crystal	symmetry	system	functional	remark	result	experimental value
Cu2SnS3	Cm	Cm order	PBEsol+D3(BJ)	-	density of states within about 0.4 eV of the Fermi energy 0.352 states/eV per atom	-
Zr5Sn3O	P63/mcm	+6.75% shear strain between [0001] and [1-100]	LDA	-	density of states within about 0.4 eV of the Fermi energy 0.504 states/eV per atom; strain energy Es 20.23 meV atom⁻¹; tangential stress 5.168 GPa	-
vanadium dioxide(B)	-	(001) plane strained biaxially by -0.8%	PBE	-	density of states within about 0.4 eV of the Fermi energy 0.405 states/eV per atom; degree of spin polarisation around EF 91.44 %; largest local magnetic moment (spin contribution) 0.914 μ_B; strain energy Es 1.401 meV atom⁻¹; average in-plane normal stress (+ tensile, − compressive) -2.579 GPa	-
trigonal ZrAl4C4	P-3m1, no. 164	+3% shear deformation between [11-20] and [0001]	PBE	-	density of states within about 0.4 eV of the Fermi energy 0.120 states/eV per atom; strain energy Es 3.787 meV atom⁻¹; tangential stress 3.417 GPa	-
hexagonal PtCo	P63/mmc, no. 194	nonmagnetic calculation	WC	-	density of states within about 0.4 eV of the Fermi energy 2.269 states/eV per atom	-
monoclinic VWO4	P2/m, no. 10	-	PBE	-	density of states within about 0.4 eV of the Fermi energy 0.469 states/eV per atom; Hill-averaged shear modulus GH 113.4 GPa; Young's modulus E in the Hill approximation 290.0 GPa; largest local magnetic moment (spin contribution) 1.309 μ_B; Poisson's ratio (Voigt–Reuss–Hill average) 0.279; polycrystalline longitudinal sound velocity 6.946 km/s	-
orthorhombic PtSi (platinum silicide)	Pnma, no. 62	using the TiSi cell parameters	PBE	-	density of states within about 0.4 eV of the Fermi energy 0.478 states/eV per atom	-
trigonal Ti2S2TeSe	P3m1, no. 156	-	r2SCAN	-	density of states within about 0.4 eV of the Fermi energy 0.311 states/eV per atom	-
tetragonal Fe4CrB2Si	I4/mcm, no. 140	-	PBE	-	density of states within about 0.4 eV of the Fermi energy 0.920 states/eV per atom; degree of spin polarisation around EF -16.47 %; largest local magnetic moment (spin contribution) 1.380 μ_B	-
monoclinic LuSbAs	C2, no. 5	-	rSCAN	-	density of states within about 0.4 eV of the Fermi energy 0.242 states/eV per atom	-
rhombohedral NbZr6N7	R-3m, no. 166	(0001) plane strained biaxially by -1.5%	AM05	-	density of states within about 0.4 eV of the Fermi energy 0.320 states/eV per atom	-
monoclinic SnTi5C6	C2/m, no. 12	-	r2SCAN	-	density of states within about 0.4 eV of the Fermi energy 0.177 states/eV per atom	-
monoclinic Ti3Zr2HfN6	Cm, no. 8	-	r2SCAN	-	density of states within about 0.4 eV of the Fermi energy 0.365 states/eV per atom	-
klockmannite copper(II) selenide	-	at p = 2.5 GPa	PBE	-	density of states within about 0.4 eV of the Fermi energy 0.362 states/eV per atom	-
hexagonal W6SrO18	P6/mmm, no. 191	-	PBE	-	density of states within about 0.4 eV of the Fermi energy 0.164 states/eV per atom	-
Fe2TiO4	Fd-3m	-	LDA	-	density of states within about 0.4 eV of the Fermi energy 0.462 states/eV per atom; degree of spin polarisation around EF -95.41 %; largest local magnetic moment (spin contribution) 3.310 μ_B	Fe2TiO4 (phase not stated): ordered moment = 4.2 μB (for Fe, 4.2 K)
monoclinic ZrHf7C8	C2/m, no. 12	at p = 10 GPa	LDA	-	density of states within about 0.4 eV of the Fermi energy 0.138 states/eV per atom	-
MoCu5	P6322	-	LDA	doubtful: the average over energy may be far from the value at the Fermi level itself, and can even change the other way	density of states within about 0.4 eV of the Fermi energy 0.764 states/eV per atom	-
monoclinic Ni8CoFe3	P2/m, no. 10	(010) plane strained biaxially by -1.5%	LDA	-	density of states within about 0.4 eV of the Fermi energy 0.896 states/eV per atom; degree of spin polarisation around EF -46.08 %; largest local magnetic moment (spin contribution) 2.672 μ_B; strain energy Es 4.765 meV atom⁻¹; average in-plane normal stress (+ tensile, − compressive) -5.206 GPa	-
rhombohedral NiFe5O8	R-3m, no. 166	-	PBE	not the ground state; doubtful	density of states within about 0.4 eV of the Fermi energy 0.697 states/eV per atom; degree of spin polarisation around EF -92.91 %; largest local magnetic moment (spin contribution) 3.485 μ_B	-
CoNi3Si8	Pm-3m	+0.8% biaxial strain in the (110) plane	MS2	doubtful	density of states within about 0.4 eV of the Fermi energy 0.158 states/eV per atom	-
monoclinic NbHf5N6	C2/m, no. 12	-	LDA	-	density of states within about 0.4 eV of the Fermi energy 0.297 states/eV per atom	-
cubic Fe (iron)	Im-3m, no. 229	collinear AFM, moments changing sign from one (001) plane to the next	PBEsol	-	density of states within about 0.4 eV of the Fermi energy 2.596 states/eV per atom; largest local magnetic moment (spin contribution) 0.693 μ_B	Fe (bcc, Im-3m): ordered moment = 2.2 μB (for Fe, 0 K, neutron diffraction)
monoclinic Ga2MgLi	P2/m, no. 10	-	PBEsol	-	density of states within about 0.4 eV of the Fermi energy 0.310 states/eV per atom	-
ZrTi3N4	Imma	-	PBE	-	density of states within about 0.4 eV of the Fermi energy 0.436 states/eV per atom; ΔE vs. P4/mmm order 0.593 meV atom⁻¹	-
trigonal Bi2Sc2AsCl	P3m1, no. 156	-	optB88-vdW	-	density of states within about 0.4 eV of the Fermi energy 0.764 states/eV per atom	-
orthorhombic WCoP	Pnma, no. 62	uniaxially strained by +1% along [010]	PW91	-	density of states within about 0.4 eV of the Fermi energy 0.639 states/eV per atom; strain energy Es 0.711 meV atom⁻¹; σ (uniaxial, tension positive) 2.257 GPa	-
rhombohedral Sb	R-3m	-	PBEsol	doubtful	density of states within about 0.4 eV of the Fermi energy 0.165 states/eV per atom	-
orthorhombic TiWO4	Pmmm, no. 47	(100) plane strained biaxially by +1.5%	SCAN	-	density of states within about 0.4 eV of the Fermi energy 0.420 states/eV per atom	-
HfTi3N4	C2/m	+2.4% biaxial strain in the (100) plane, other dimensions held	PBE	-	density of states within about 0.4 eV of the Fermi energy 0.435 states/eV per atom; strain energy Es 21.82 meV atom⁻¹; average in-plane normal stress (+ tensile, − compressive) 13.56 GPa	-
Zr5VN6	C2/m	-	PBEsol	-	density of states within about 0.4 eV of the Fermi energy 0.380 states/eV per atom; degree of spin polarisation around EF 10.74 %; largest local magnetic moment (spin contribution) 1.398 μ_B	-
monoclinic Pd7IrGe2Si6	Pm, no. 6	-	PBE	-	density of states within about 0.4 eV of the Fermi energy 0.270 states/eV per atom	-